With r2SCAN, we obtain for CrB-type YCo a net magnetic moment μ of 0.00 μ_B/atom. Experimentally, YCo (amorphous) has a saturation moment per atom of 0.3 μB (film, 4.2 K).

With r2SCAN+U, we obtain for Mn1 O4 Rb2 (C2/m) (remark: the magnetic order is undecided) a net magnetic moment μ of 0.14 μ_B/atom.

With r2SCAN, we obtain for Ca2 O4 V1 (Cmce) (remark: the magnetic order is undecided) a net magnetic moment μ of 0.14 μ_B/atom.

With r2SCAN, we obtain for LaPtIn2 (Cmcm) a net magnetic moment μ of 0.00 μ_B/atom.